Computed values

formula & space group & case & method & remark & result \\
\hline
AlB$_3$As$_4$ & R3m, rhombohedral & at 4 GPa & DFT (PBEsol) & - & DOS within ~0.2 eV of E$_F$ 0.115 states/eV per atom \\
Bi2Te3-type In$_2$Te$_3$ & - & +1.5% [11$\bar{2}$0] uniaxial strain & optB88-vdW & doubtful: the result may owe much to the strain of another method's geometry & DOS within ~0.2 eV of E$_F$ 0.307 states/eV per atom \\
Ta$_2$VN$_3$ & R32, rhombohedral & same cell size and shape as VW$_2$N$_3$ & hybrid DFT (HSE06) & - & DOS within ~0.2 eV of E$_F$ 0.022 states/eV per atom \\
TaPt3 & Pm-3m & on the lattice of TaRu3 & r²SCAN+SOC & - & DOS within ~0.2 eV of E$_F$ 1.035 states/eV per atom; Fermi-surface average of v$_F$ 2.741 10⁵ m/s \\